Calculated properties

Q: What does DFT-HSE06 give for S substituting for N in GaAlNP [Pmc21] (1 in 8)?
A: The calculated width of the largest electronic gap close to E<sub>F</sub> is 1.102 eV and the calculated E<sub>gap</sub> (HOMO-LUMO) is 0.000 eV.

Q: What does DFT-PBEsol give for silver thiogallate (AgGaS<sub>2</sub>) [I4/mcm, no. 140] (remark: doubtful)?
A: The n at 589 nm is 3.459 and the imaginary part of the refractive index at 589 nm is 0.138.
In the lab, AgGaS2 (chalcopyrite, I-42d) shows a refractive index of 2.4 (mid-infrared).

Q: What does DFT (LDA) give for the (100) face of chromium monosilicide (CrSi) [P4/nmm, no. 129] (10.5 Å thick) (remark: doubtful: it includes the strain energy of another functional's geometry)?
A: The specific surface energy is 3.4 J m⁻².

Task: estimate the PET-OMat-S (machine-learned potential) result for SnGe<sub>6</sub>S<sub>5</sub>Te<sub>2</sub> [Imm2, no. 44].
Answer: maximum zone-centre vibrational frequency of the computational cell 266.8 1/cm

Task: estimate the DFT-PBEsol result for the (100) surface of WAlO4 [Cmmm] (12.7 Å film).
Answer: DOS within ~0.2 eV of E<sub>F</sub> 0.138 states/eV per atom

Task: estimate the DFT-r2SCAN result for a neutral W vacancy (site 1 of 2) in TaNbW2S8 [P3m1] (36-atom cell, from the pure elements) (remark: doubtful: it includes the strain energy of another functional's geometry).
Answer: ΔE<sub>f</sub> 5.6 eV

Task: estimate the DFT-PBEsol result for the (010) surface of Ti2Ta4Nb [P-1] (12.2 Å film).
Answer: specific surface energy 2.6 J m⁻²

Q: What does vdW-DF-cx give for a sheet of Te2As2S [R-3m] (1 layer)?
A: The calculated E<sub>gap</sub> is 0.9 eV.

Task: estimate the DFT-HSE06 result for a neutral vacant tantalum site (Va<sub>Ta</sub>) (site 1 of 2) in ordered Ta<sub>0.5</sub>Nb<sub>0.5</sub>N [P-62m, no. 189] (36-atom host supercell).
Answer: DOS within ~0.4 eV of E<sub>F</sub> 0.128 states/eV per atom

Task: estimate the DFT-r2SCAN result for Na substituting for Ba in cubic perovskite BaMoO3 [Pm-3m] (7.14% Na).
Answer: DOS within ~0.4 eV of E<sub>F</sub> 0.394 states/eV per atom

Task: estimate the r2SCANh result for ZrS2 [Fd-3m].
Answer: calculated E<sub>gap</sub> 1.3 eV
In experiments on ZrS2 (P-3m1), the band gap is 1.82 eV.

Q: What does DFT-HSE06 give for a Fe<sub>2</sub>Pd<sub>5</sub>(001) slab [C2/c, no. 15] (10.5 Å thick)?
A: The calculated E<sub>gap</sub> is 0.0 eV.

Q: What does DFT-r2SCAN give for a bismuth-on-tellurium substitution (Bi<sub>Te</sub>) (next to 2 Ge, 3 In and 1 Sn) in In<sub>2</sub>SnGeTe<sub>4</sub> [P2/m, no. 10] (with 4.17% bismuth)?
A: The cell parameter a is 7.590 Å, the unit-cell parameter b is 4.382 Å, the c-axis lattice parameter is 7.602 Å, the average bond length at the dopant site (6 nearest neighbors) is 3.094 Å and the relative change in volume per atom is -0.052 %.

Task: estimate the DFT-HSE06 result for the (010) surface of Mg2Zn2S3Te [Cm] (6.0 Å film).
Answer: calculated minimum vertical band gap 3.374 eV

Q: What does DFT-r2SCAN give for Pd2Co8Ni [C2/m]?
A: The DOS within ~0.4 eV of E<sub>F</sub> is 0.815 states/eV per atom, the DOS spin polarization near E<sub>F</sub> is -68.22 % and the largest on-site spin moment is 2.061 μB.

Task: estimate the PBEsol+DMFT result for Ni<sub>6</sub>InSb [P-6m2, no. 187].
Answer: maximum dynamically screened moment of a d shell in the paramagnetic state 0.111 μB and largest instantaneous d-shell magnetic moment 0.987 μB

Q: What does DFT-r2SCAN give for a TiPo(11-20) slab [P6<sub>3</sub>/mmc, no. 194] (3.7 Å thick)?
A: The mean nearest-neighbour distance is 2.891 Å, the film thickness measured between the outermost atomic centers is 2.934 Å and the minimum interatomic distance is 2.891 Å.

Task: estimate the r2SCAN+D4 result for a 2D sheet of CaPS<sub>3</sub> [R-3, no. 148] (2 monolayers).
Answer: conduction band minimum below the vacuum level 3.9 eV

Q: What does DFT-r2SCAN give for a (100)-oriented film of Sc<sub>2</sub>PdSi<sub>2</sub> (~13 Å thick, indexed on the ordered crystal's axes, outermost Sc replaced by Lu)?
A: The DOS within ~0.2 eV of E<sub>F</sub> is 0.551 states/eV per atom.

Q: What does DFT-r2SCAN give for a neutral native magnesium interstitial (Mg<sub>i</sub>) in BaMg<sub>4</sub>In<sub>8</sub> [C2/m, no. 12] (26-atom host supercell) (remark: doubtful: the result may have an error that comes from the set-up or the analysis)?
A: The maximum host-atom displacement is 3.651 Å.

Q: What does MVS give for ZnSe [P42/mnm]?
A: The median energy of optical excitations is 6.624 eV.

Q: What does optB86b-vdW give for a neutral rhodium-on-ruthenium antisite defect (Rh<sub>Ru</sub>) in Zr<sub>3</sub>RuRh<sub>2</sub> [P4/mmm, no. 123] (supercell size: 24 atoms, reference: pure elements) (remark: doubtful: it includes the strain energy of another functional's geometry)?
A: The ΔE<sub>f</sub> is -0.2 eV.

Q: What does DFT-r2SCAN give for a neutral Sc-on-Pt antisite (site 2 of 2) in Sc5Pt4Ga [P4/mmm] (40-atom cell, from the pure elements)?
A: The ΔE<sub>f</sub> is 2.6 eV.

Q: What does DFT-r2SCAN give for a NiTi(100) slab [P2<sub>1</sub>/m, no. 11] (5.6 Å thick) (remark: doubtful: it includes the strain energy of another functional's geometry)?
A: The specific surface energy is 2.3 J m⁻².